A (101) film of PtSi (thickness ≈ 8 Å) was studied in BEEF-vdW, where its work function Φ equals 4.90 eV. The (100) surface of Hf2MoSi2 (space group P4/mbm) (6.6 Å film) was studied in DFT (PBEsol), where its work function Φ equals 4.18 eV. the (10$\bar{1}$0) hexagonal Ir$_3$RuLa$_2$ surface (space group No. 194) (thickness t = 9.4 Å) was studied in hybrid DFT (HSE06), where its work function Φ equals 2.61 eV. A (101) film of AgScAs$_2$ (thickness ≈ 11 Å, indices referred to the ordered cell, Pd substituted for the outermost Ag) was studied in DFT (LDA), where its work function Φ equals 4.04 eV. the (110) tetragonal SnCo$_4$Sc$_5$ surface (space group No. 123) (thickness t = 8.7 Å) was studied in hybrid DFT (HSE06) (remark: doubtful), where its work function Φ equals 3.83 eV. The (0001) surface of ScAl2Si2 (space group P-3m1) (18.5 Å film) was studied in DFT (r2SCAN), where its work function Φ equals 4.16 eV. Within hybrid DFT (HSE06), a (001) film of InZn$_3$ (thickness ≈ 8 Å) is found to have a work function Φ of 4.33 eV. Within DFT (PBEsol), the (11$\bar{2}$0) rhombohedral RhTi$_2$N surface (space group No. 166) (thickness t = 5.8 Å) is found to have a work function Φ of 3.59 eV. Within vdW-DF3-opt2, the (100) tetragonal Zn$_2$CaSi$_2$ surface (space group No. 139) (thickness t = 4.2 Å) is found to have a work function Φ of 3.83 eV. Within DFT (LDA), the (101) surface of Co2Cu2Al (space group I4/mmm) (8.2 Å film) is found to have a work function Φ of 4.27 eV. Within SG4, a (101) film of Cu$_3$Ag$_2$ (thickness ≈ 8 Å) is found to have a work function Φ of 4.25 eV. A (110) film of SnBeSb$_2$ (thickness ≈ 11 Å, indices referred to the ordered cell, Bi substituted for the outermost Sb) was studied in optB86b-vdW, where its work function Φ equals 4.39 eV. Within DFT (PBEsol), a (110) film of Pt$_8$V (thickness ~12 Å, Ni replacing the outermost Pt atoms) is found to have a work function Φ of 4.72 eV. Within vdW-DF-cx, a (101) film of PtTe (about 14 Å thick) is found to have a work function Φ of 4.85 eV. Within hybrid DFT (HSE06), a (100) film of BaMnN3 (about 8 Å thick (on the ordered crystal's own axes), with Re for the outermost Mn) is found to have a work function Φ of 4.09 eV. Within hybrid DFT (HSE06), the (10-10) surface of HfMoAs (space group P-62m) (12.2 Å film) is found to have a work function Φ of 3.83 eV.